Simulation summary

Bi2SnGaZnSb in Imm2 by AM05 → energy of mixing from ZnGaSnSb3 and ZnGaSnBi3 in the Imm2 structure -2.633 meV/atom
Tl2YLaTe4 in P2/m by PET-MAD-S 1.6 (machine-learned potential) → shear modulus (Hill average) 17.30 GPa, Young's modulus (Hill average) 43.17 GPa, highest zone-centre vibration of the computed cell 152.7 cm⁻¹, Poisson's ratio (Hill average) 0.248, longitudinal speed of sound in a polycrystal 2.822 km/s, transverse speed of sound in a polycrystal 1.634 km/s
CuNiSr2 in R3m, using the Sr2AuCu cell parameters by r2SCAN → resistivity from phonons at 300 K (in the basal plane) 15.49 μΩ cm, resistivity from phonons at 300 K (along c) 17.83 μΩ cm, electron-phonon coupling constant λ 0.204, electrons' mean free path at 300 K 13.13 nm
Ni2GeSb in P-6m2 by PBEsol → lowest optical phonon at the zone centre (negative if imaginary) 144.0 cm⁻¹